Calculated properties

According to LAK on r²SCAN geometries, an O atom (bonded to 1 In, 1 Ga and 1 Zn; 3.00 Å from the defect) at an O vacancy holding one H (charge +1; as H on metal; the missing O was bonded to 2 In and 1 Ga; nearest metals Ga at 1.8 Å, In at 2.1 Å, In at 2.2 Å, Ga at 3.1 Å and Ga at 3.2 Å) in In-Ga-Zn oxide (amorphous, 1:3:2 metal atomic ratio) (remark: such values missed their lab check; a learned potential made the glass) has a quadrupole coupling C_Q of ¹⁷O of 4.17 MHz.

According to r²SCAN on r²SCAN+rVV10 geometries, a surface Ru atom (bonded to 9 Ru, and to Cl of the adsorbate; level with the adsorbate-free surface's top heavy atom; one of 2 alike) beside the adsorbed product of the step BCl3 → BCl2* + Cl* on clean (0001) surface of ruthenium (θ = 0.99 nm⁻²) (remark: the product may have lower forms) has a Bader charge of Ru (ground state) of 0.07 e and a Bader charge of Ru (with the core hole, counting its charge) of -0.21 e.

At the RPBE//rev-vdW-DF2 level, the surface reaction PO(ads) → O(ads) + P(ads) on Al-terminated Al$_{3}$Ti(110) (remark: not checked against measurements) shows a reaction energy (each species adsorbed separately) of -1.64 eV.

At the r2SCAN level, the (001) antiphase boundary in TaIr$_{3}$ [Pm$\bar{3}$m] (displacement vector 1/2[110]) (remark: rough) shows an expansion normal to the fault of 0.01 Å.

At the r²SCAN+rVV10 on rescaled rev-vdW-DF2 geometries level, inward diffusion of C at the Ru/Si-terminated CsCl-type RuSi(110) surface (1.4 C atoms per nm², from the lowest-energy adsorption site to the lowest-energy subsurface site at depth ≤ 2.15 Å) (remark: not checked against measurements) shows an overall barrier (without zero-point energy) of 1.30 eV.

At the r²SCAN+rVV10 level, wurtzite AlN (stress-free) shows a volume per cation site of 20.74 Å³, a c/a ratio of 1.602 and a mean internal parameter u of 0.3817.

According to r2SCAN, an O atom (bonded to 3 In and 1 Ga; 3.93 Å from the defect) at an O vacancy holding one H (charge +1; as H on metal; the missing O was bonded to 2 In and 1 Ga; nearest metals Ga at 1.9 Å, In at 2.0 Å, In at 2.1 Å, Ga at 3.4 Å and In at 3.6 Å) in amorphous In-Ga oxide (In:Ga = 2:1) (remark: not checked against measurements; a learned potential made the glass; without the cell's charged background, about 0.2 eV higher per unit of positive charge; with the core hole its sign may differ) has an initial-state O 1s binding-energy shift (relative to its element's mean in the defect-free film) of 0.90 eV and an initial-state O 1s binding-energy shift (relative to the same atom without the defect) of 0.45 eV.

According to transition-state theory on optB88-vdW//r²SCAN+rVV10, the reaction HfCp(NMe2)3 → Hf(C5H5)(NMe2)2* + NMe2* (HfCp(NMe2)3 = (cyclopentadienyl)tris(dimethylamido)hafnium) at a full inhibitor layer of octylphosphonic acid (bound by OctPO3H2 → PC8H18O3* + ½ H2; 5.4 per nm²) on bare tungsten(110) (cell footprint 1.48 nm², gas pressure set to 10 Pa) (remark: not checked against measurements; a structure isn't fully relaxed; a surface atom is drawn up, over an unknown barrier; from a constrained structure, not a true saddle; its electronic state is in doubt; with estimated vibrations) has a log10 of the rate constant of the reaction from the adsorbed state in s⁻¹ (250 °C) of -123.7.

According to r²SCAN+rVV10, GaCl$_{3}$ on a free-standing MoS$_{2}$ monolayer (molecular adsorption, coverage 0.72 nm⁻²) has a deformation energy of the surface of 0.02 eV, a deformation energy of the adsorbate of 0.25 eV, an interaction energy of the deformed adsorbate and surface of -0.93 eV, a nonlocal dispersion term of the adsorption energy of -0.37 eV, a zero-point energy change on adsorption of 0.02 eV and a highest harmonic wavenumber of the adsorbate of 428 cm-1.

At the TASK on r²SCAN+rVV10 geometries level, a shorted KNbO$_{3}$-based FeCAP (P4mm phase, (001) orientation) with Ag(001) electrodes (single-domain slab of 16 cation layers, bottom plane NbO$_{2}$, top plane KO, fcc Ag constrained to the slab's in-plane lattice, abrupt contacts, initially downward polarization spontaneously reversed to upward) (remark: the same calculation in HSE06 missed its lab check; sensitive to the k-mesh; carriers spilled into the film in r2SCAN+rVV10, so barriers and fields reflect a pinned band edge, not the interface) shows an electron barrier (interface that the polarization points away from) of -0.61 eV, an electron barrier (interface that the polarization points toward) of 0.72 eV, a hole barrier (interface that the polarization points away from) of 3.06 eV and a hole barrier (interface that the polarization points toward) of 1.73 eV.

At the rev-vdW-DF2 on r²SCAN+rVV10 geometries level, one In atom on free-standing monolayer 1H-MoSe2 with a vacancy of one Mo and three of its Se neighbours (cut from the upper face) (remark: not checked against measurements; leaving the opening costs more) shows a barrier to pass through the sheet from where it lands (from above) of 0.46 eV, a barrier to pass through the sheet from where it lands (from below) of 0.41 eV and a barrier to pass through the sheet from its deepest site of 0.48 eV.

At the rev-vdW-DF2 level, Sb_Si in CoSi(100) (Co/Si-terminated, site depth 3.0 Å) shows a height of Sb above the clean surface's top atoms of -2.88 Å, a displacement of Sb from the lattice site of 0.10 Å, a distance from Sb to the nearest Co of 2.41 Å, a distance from Sb to the nearest Si of 2.77 Å, a Bader charge of Sb of 0.39 e and a largest displacement of a host atom of 0.30 Å.

At the rev-vdW-DF2 level, an ordered monolayer of the thiol C12H26S (R-SH → RS* + H*, R = dodecyl, H* on a surface anion) on bare rutile SnO2(110) (grafting density 2.33 molecules/nm², 1 per simulation cell) (remark: this kind of calculation missed its lab check; sensitive to the slab's thickness; such tilts were far too large) shows a tilt of the tails from the surface normal of 66 degrees.

At the ωB97X-D3(BJ) level, gaseous TiCl4(OMe2)⁺ (doublet, cation of: tetrachloro(dimethyl ether)titanium) shows a Hirshfeld charge on the Ti atom of 0.45 e, a least positive Hirshfeld charge on one Cl atom of -0.01 e, a most positive Hirshfeld charge on one Cl atom of 0.10 e, a Hirshfeld charge on the dimethyl ether ligand of 0.43 e, a Hirshfeld spin population on the Ti atom of 0.01 and a lowest Hirshfeld spin population on one Cl atom of 0.00.

According to HSE06 on r²SCAN+rVV10 geometries, Ca-substituted Pbca Hf$_{0.5}$Zr$_{0.5}$O$_{2}$ (antipolar orthorhombic), Ca/(all cations) = 3.12%, compensating O vacancy site fraction = 1.56% (epitaxially strained to the (111) plane of the polar phase at +3% biaxial strain, in its own lowest-energy orientation, single Zr$_{16}$Hf$_{15}$CaO$_{63}$ SQS) (remark: not checked against measurements) has an energy relative to the polar Pca21 film of 6.7 meV per formula unit.

At the HSE06 level, O substituting for C in a stack of amorphous HfO$_{2}$ sandwiched between Ti$_{3}$AlC(001) electrodes (depth in electrode 2.0 Å (from interface 1), coordination 6 Ti, sheet density 7.2×10¹³ cm⁻²) (remark: one site in one model; run without spin; only its sign was checked against measurements) shows a shift of the electron barrier (positive if the effective work function rises) of -0.01 eV.

According to PBEsol + Landauer transport, the fcc Rh(111)/TiN(111)/fcc Rh(111) junction with 15 atomic layers of N-terminated rock-salt TiN (layers named in order from the bottom, domain matching 9:7:9 in surface cells, strain within 1.2%, close-packed rows offset in azimuth by 19° then 19° relative to the preceding layer, one lead twinned relative to the other) (remark: the same calculation in r2SCAN missed its lab check on sharp joins of pure metals; an idealized interface) has a specific resistance of 2.22 fΩ m², a mean electron reflection probability of 82.9 % and a Landauer conductance per area of 0.3734 ×10¹⁵ S/m².

According to HSE06 on r²SCAN geometries, an O atom (neighbours Ga at 1.80 Å (which has 3 O), Zn at 1.93 Å (4 O), In at 2.18 Å (6 O); 4.39 Å from the defect) at an O vacancy holding one H (charge 0; as H on metal; the missing O was bonded to 1 In and 2 Ga; nearest metals Ga at 1.9 Å, In at 2.1 Å, Ga at 2.6 Å, Zn at 2.7 Å and In at 3.3 Å) in amorphous In-Ga-Zn oxide (In:Ga:Zn = 1:2:1) (remark: not checked against measurements; a learned potential made the glass; this form is never the stable one in HSE06) has an isotropic ¹⁷O hyperfine coupling of -24.0 MHz, a principal ¹⁷O hyperfine value (smallest in size) of -16.6 MHz, a principal ¹⁷O hyperfine value (middle in size) of -16.9 MHz and a principal ¹⁷O hyperfine value (largest in size) of -38.5 MHz.

According to r2SCAN, the (21$\bar{3}$2)-twin boundary in A3-structured Zr (remark: not checked against measurements; r2SCAN puts another bulk phase lower) has a work of separation of 2.99 J/m².

According to HSE06 ΔSCF on r²SCAN+rVV10 geometries, a surface Zn atom (bonded to 3 O, and to N of the adsorbate; 0.2 Å above the adsorbate-free surface's top heavy atom) beside the adsorbed product of the step Hf(NMe2)3* → Hf(NMe2)2* + NMe2* (earlier: Hf(NMe2)4 dissociates at its bond to NMe2) on bare w-ZnO(10$\bar{1}$0) (θ = 0.75 nm⁻²) (remark: its lab check passed, but had no case like this; its calibration, in a metal, may not carry over; the product may have lower forms) has a core-level Zn 2p3/2 binding energy (from the vacuum level of the adsorbate-free surface, calibrated to one measured line) of 1027.05 eV.

According to RPBE, interstitial C impurity at a Σ17 asymmetric high-angle grain boundary in bcc Mo (61.9°, (1 $\bar{5}$ 5)/($\bar{7}$ $\bar{1}$ 1)) (site 61 of 64, sorted from most to least stable with an ML potential, 0.71 solute atoms nm⁻²) (remark: not checked against measurements) has a segregation energy from its most stable site in bulk Mo (negative if bound) of -0.06 eV.

At the r²SCAN+rVV10 with HSE06 band edges + a hydrogenic model with r²SCAN's band mass level, Cu on the Sb site in rhombohedral Sb$_{2}$Te$_{3}$ [R$\bar{3}$m] (under the most favourable growth conditions for the dopant, Δμ_Cu = -0.14 eV and Δμ_Sb = -0.33 eV relative to the elemental phases) (remark: an unsure finite-size correction; not checked against measurements) shows a formation energy with Fermi level at valence band top (charge 0) of 0.32 eV and a formation energy with Fermi level at valence band top (charge -1) of 0.32 eV.

At the r²SCAN+rVV10 with PBEsol's Born charges and ε∞ level, rutile-phase TiO$_{2}$ containing 1 Sc and 1 P in place of Ti atoms per 8 formula units (most stable configuration found, fully relaxed cell, monoclinic Cm, parent rutile axes with a ≤ b, monodomain, constant strain, T = 0 K) (remark: this method missed its lab check; the cell is polar, so this may be a frozen ferroelectric's response; undoped rutile TiO2 comes out much too soft) shows a mean static permittivity of 94.8, a static permittivity along a of 106, a static permittivity along b of 106 and a static permittivity along c of 73.2.

According to ωB97M-V//ωB97X-D3(BJ), the addition reaction VOCl$_{3}$ + HCl → V(OH)Cl$_{4}$ in the gas phase has a Eckart tunneling factor at the highest transition state (100 °C) of 1.4, a Eckart tunneling factor at the highest transition state (200 °C) of 1.3, a Eckart tunneling factor at the highest transition state (300 °C) of 1.2 and a Eckart tunneling factor at the highest transition state (400 °C) of 1.1.